When BaSrCaLaTe4 (space group P2/m, No. 10) is calculated with r2SCAN, the formation energy from the elements is -1.94 eV atom⁻¹.